First-principles data

With HSE06@PBE, we obtain for ZrSiO₄ (F-43m) a calculated lowest direct band-gap energy E_dir of 6.459 eV.
Calculations on a (0001)-oriented hcp Cu surface (12.5 Å thick film) with DFT-LDA yield a surface formation energy of 2.2 J/m^2. Experiment gives Cu (Fm-3m) a mean surface energy of 1.65 J/m² (solid-vapor).
With DFT (PBEsol), we obtain for a V_Nb× center (site 3 of 3) in NbMo (Cmm2) (24-atom host supercell, Nb-rich regime) an E_form of 3.7 eV.
Calculations on a Fe_W center in a sheet of VWS₂Se₂ (16.7% Fe doping) with r2SCAN meta-GGA (remark: doubtful) yield a density of states N(E) averaged over approximately E_F ± 0.4 eV of 0.353 states/eV per atom.
With SCAN, we obtain for a two-dimensional (2D) nanosheet of ordered Sn₀.₅Ge₀.₅Se (Pmc2₁) (1L) (remark: doubtful) an E_vac − E_CBM of 3.7 eV.
Calculations on a (0001)-oriented alpha-Ti surface (4.6 Å thick film) with DFT (PBE) yield a density of states N(E) averaged over approximately E_F ± 0.2 eV of 2.068 states/eV per atom.
Calculations on SrAg₄PbO₄ (C2) with PBEsol+D3(BJ) yield a calculated widest gap in the density of states around E_F of 1.745 eV and a calculated energy of the lowest unoccupied state relative to the highest occupied state of 1.745 eV.
Calculations on W₃MoS₆Se₂ (Cm) with HSE06@PBE yield a calculated lowest direct band-gap energy E_dir of 2.026 eV.
With PBE+D3(BJ), we obtain for a two-dimensional (2D) nanosheet of ordered In₀.₅Ga₀.₅S (P6₃mc) (1L) (remark: doubtful) an ionization potential (IP) of 6.2 eV.
With DFT (PBEsol), we obtain for a neutral Sr vacancy (site 1 of 3) in Sr3VMnO8 (R3m) (26-atom cell) (remark: doubtful: the moment doesn't fit the electron count, so bands are partly filled on this k-mesh) a net μ_spin per cell of 2.124 μB and a largest atomic spin magnetic moment of 0.965 μB.
Calculations on a (11-20)-oriented Al₂O₃ surface (R-3) (4.8 Å thick film) with DFT (PBEsol) yield an average nearest-neighbor distance ⟨d_NN⟩ of 1.770 Å, a slab thickness d between the centres of the outermost atoms of 4.120 Å and a minimum atomic pair distance r_min of 1.706 Å.
With EAM (force field), we obtain for Ti₃W (Fm-3m) a volume per atom of 17 Å3/atom.